Calculated properties

We ran r2SCAN+rVV10 on Al(001) on LiYF4(112) (scheelite structure) and found that its interfacial distance is 2.27 Å.

When SiO2(110) (rutile structure) covered by Ru(0001) is calculated with r2SCAN+rVV10, the interfacial distance is 1.98 Å.